First-principles data

## loss of one Cl atom from adsorbed Al(C2H5)Cl2 to the surface, forming Al(C2H5)Cl* and Cl*, on Al-terminated RuAl(100)
r2SCAN+rVV10//rev-vdW-DF2 results
remark: this method puts whole depositions too far uphill
reaction energy at infinite separation of the adsorbed species: 0.63 eV

## dried amorphous SiO2, with strained, exposed Si and 1.4 free OH per nm², reaction O-H* + HfCl4 → O-HfCl3* + HCl, 1.45 nm² cell
ωB97M-V//r2SCAN+rVV10 results
remark: not checked against measurements; one patch of a glass that a learned potential made; the slab has a lower form
reaction energy with the products still adsorbed, referenced to the separated reactants: -0.85 eV
ΔE, separated reactants → separated products: -0.41 eV
by-product desorption energy: 0.43 eV

## non-crystalline SrTiO3, reaction Ti-O + H2O → Ti-OH + H-O of one molecule with one Ti-O bond, lowest among the bonds of this kind examined
r2SCAN+rVV10 results
remark: this method missed its lab check on reaction energies; a learned potential made the glass; the search is unsure in glasses with a metal; the attacked bond doesn't fully break
product-state energy with the free molecule plus empty glass as the zero of energy (negative = more stable): -1.39 eV

## the reaction cyclo[CH(O)CH2CH2CHCHCH]* → chd* + O* on Ru(10-11), chd: 1,3-cyclohexadiene
rev-vdW-DF2 results
remark: not checked against measurements
reaction energy at infinite separation of the adsorbed species: -0.98 eV

## Ti(NH3)Cl4* dissociation to Ti(NH2)Cl4* + H* on the TiN(100) surface exposing both N and Ti
RPBE//rev-vdW-DF2 results
remark: this method puts whole depositions too far uphill
reaction energy at infinite separation of the adsorbed species: 0.87 eV

## the reaction CH3CHCO* → CH2CHCO* + H* on Co(0001)
rev-vdW-DF2 results
remark: not checked against measurements
reaction energy at infinite separation of the adsorbed species: -0.35 eV

## clean NiSi(010) (Pnma setting, b the shortest axis), reaction Ru(tmm)(CO)3 → Ru(tmm)(CO)2* + CO* (Ru(tmm)(CO)3 = tricarbonyl(trimethylenemethane)ruthenium) at a full inhibitor layer of aniline (bound by aniline → C6H6N* + H*; 2.7 per nm²), less one molecule per cell,, simulation cell cross-section 1.13 nm²
optB88-vdW//r2SCAN+rVV10 results
remark: not checked against measurements; other bonds change too; the slab has a lower form
reaction energy with the products still adsorbed, referenced to the separated reactants: -1.25 eV

## cyclo[CH(O)CHCHCHCHCH]* + O* → cyclo[CCHCH(O)CHCHCH]* + OH* on Ir(211)
r2SCAN+rVV10//rev-vdW-DF2 results
remark: not checked against measurements
reaction energy at infinite separation of the adsorbed species: 0.54 eV

## the reaction Ti(CH3)F3* → TiF3* + CH3* on Al-terminated Al3Ti(110)
rev-vdW-DF2 results
remark: this method puts whole depositions too far uphill
reaction energy at infinite separation of the adsorbed species: 0.64 eV

## hydroxylated (-111) surface of monoclinic HfO2, bearing 2.3 terminal and 2.3 bridging OH groups per square nanometre, reaction O-H* + O-Hf(MeCp)2(OMe)* → (O)2Hf(MeCp)2* + MeOH (later ligand exchange; following O-H* + Hf(MeCp)2Me(OMe) → O-Hf(MeCp)2(OMe)* + CH4; the grafted Hf is bonded to one O of the surface), periodic surface cell, 1.31 nm²
ωB97M-V//r2SCAN+rVV10 results
remark: not checked against measurements; other bonds change too
E_rxn to fully separated products: 2.07 eV
reaction energy to the adsorbed products, before desorption: 1.52 eV
product desorption energy: 0.55 eV

## native-oxide model for ruthenium consisting of a disordered RuO2 layer on Ru(0001) with 3.8 OH per square nanometre, reaction [C4H12NSi]* + Ru(tmm)(CO)3 → [C4H12NSi]Ru(tmm)(CO)2* + CO (Ru(tmm)(CO)3 = tricarbonyl(trimethylenemethane)ruthenium) at a full inhibitor layer of bis(dimethylamino)dimethylsilane (bound by SiMe2(NMe2)2 + H* → SiC4H12N* + C2H7N; 1.9 per nm²), less one molecule per cell,, simulation cell cross-section 1.57 nm²
rev-vdW-DF2//r2SCAN+rVV10 results
remark: not checked against measurements; its electronic state is in doubt; one patch of a glass that a learned potential made; the separated products may be too high
ΔE, separated reactants → separated products: 1.12 eV

## bare Cu(111) surface, reaction C3H7Cl2Si* → C3H7* + Cl2Si* at a full inhibitor layer of trichloro(propyl)silane (bound by Si(nPr)Cl3 → SiC3H7Cl2* + Cl*; 2.0 per nm²), simulation cell cross-section 1.48 nm²
RPBE//r2SCAN+rVV10 results
remark: r2SCAN+rVV10 missed its lab check on layers' densities and losses; the products may lie far above their lowest places
ΔE_rxn to the adsorbed products: 1.70 eV

## stepped silicon (001)-(2×1) surface, nonrebonded SB edge structure, all other surface sites capped by H, reaction Cl* + H* → HCl(g) (recombinative desorption) at two neighbouring atoms of a step's edge (Ge-Cl and Ge-H), periodic surface cell, 4.73 nm²
rev-vdW-DF2//r2SCAN+rVV10 results
remark: not checked against measurements; a state with two lone dangling bonds may have a lower, spin-polarized form
reaction energy to the adsorbed products, before desorption: 1.86 eV

## the reaction SiClI3* → SiI3* + Cl* on Si-terminated ZrSi2(021) (axes c < a < b)
rev-vdW-DF2 results
remark: not checked against measurements
reaction energy at infinite separation of the adsorbed species: -1.59 eV

## Mo(CH2CHCH2)(CO)2* fragmentation step giving Mo(CO)2* + CH2CHCH2* on an Mo(110) slab
RPBE//rev-vdW-DF2 results
remark: this method puts whole depositions too far uphill
reaction energy at infinite separation of the adsorbed species: -0.19 eV

## elementary step AlHI2* + * → AlI2* + H* on θ-CuAl2(001) with Al termination
optB88-vdW//rev-vdW-DF2 results
remark: this method puts whole depositions too far uphill
reaction energy at infinite separation of the adsorbed species: -0.02 eV

## amorphous TiO2 film surface with an areal OH density of 4.1/nm², reaction [C2H5O]* + HfCl4 → Cl* + [C2H5O]HfCl3 at a full inhibitor layer of ethanol (bound by EtOH + OH* → C2H5O* + H2O; 4.1 per nm²), less one molecule per cell,, simulation cell cross-section 1.46 nm²
r2SCAN+rVV10 results
remark: not checked against measurements; one patch of a glass that a learned potential made
ΔE, separated reactants → separated products: -0.09 eV

## bare W(110), reaction [C4H10O3P]H* + HfCp(NMe2)3 → [C4H10O3P]Hf(C5H5)(NMe2)2* + HNMe2 (HfCp(NMe2)3 = (cyclopentadienyl)tris(dimethylamido)hafnium) at a full inhibitor layer of butylphosphonic acid (bound by BuPO3H2 → PC4H10O3* + ½ H2; 5.4 per nm²), less one molecule per cell,, 1.48 nm² cell
rev-vdW-DF2//r2SCAN+rVV10 results
remark: not checked against measurements; a product has no bond to the surface, and might desorb; the reference layer relaxed to a lower form
reaction energy with the products still adsorbed, referenced to the separated reactants: 0.51 eV

## reaction Co(tmeda)Cl2* → CoCl2* + tmeda* on Co/Si-terminated CoSi(100), tmeda: tetramethylethylenediamine
rev-vdW-DF2 results
remark: this method puts whole depositions too far uphill
reaction energy at infinite separation of the adsorbed species: -0.19 eV

## reaction of adsorbed WBr5 with adsorbed H to form adsorbed WBr4 and adsorbed HBr on the Si-terminated (112) surface of WSi2 in the tetragonal structure
r2SCAN+rVV10//rev-vdW-DF2 results
remark: this method puts whole depositions too far uphill; the surface itself rearranges
reaction energy at infinite separation of the adsorbed species: 1.66 eV

## reaction N2H4* + Cl* → NH2NH* + HCl* on the Rh(111) surface
optB88-vdW//rev-vdW-DF2 results
remark: not checked against measurements
reaction energy at infinite separation of the adsorbed species: 1.09 eV

## the reaction CH3C(CH2)CCH* → CH2C(CH2)CCH* + H* on Ru/Si-terminated CsCl-type RuSi(110)
optB88-vdW//rev-vdW-DF2 results
remark: not checked against measurements
reaction energy at infinite separation of the adsorbed species: 0.70 eV

## CH3C(CH)CH* dissociation into CH3CCH* and CH* on the Al/Ir-terminated IrAl(110) surface
RPBE//rev-vdW-DF2 results
remark: not checked against measurements
reaction energy at infinite separation of the adsorbed species: 0.28 eV

## CHOH* dissociation to COH* + H* on the Ti5Si3(0001) surface exposing both Si and Ti
r2SCAN+rVV10//rev-vdW-DF2 results
remark: not checked against measurements; run without spin, with rev-vdW-DF2's change with spin added; the program warned about an electronic state
reaction energy at infinite separation of the adsorbed species: -0.84 eV